Simulation summary

Calculations on Mo4SSe3Te4 [Cm, no. 8] (8 GPa) with PBE0@PBE yield a computed smallest direct gap of 1.988 eV.
When Nb2O5 (orthorhombic, Pbam) is measured, the band gap is 3.5 eV. Calculations on Nb2O5 [C2/m] with hybrid DFT (HSE06) (remark: doubtful: a label or description may not fit the structure that was computed) yield a computed smallest direct gap of 4.284 eV and a hole mass (harmonic mean over directions) of 1.180 m_e.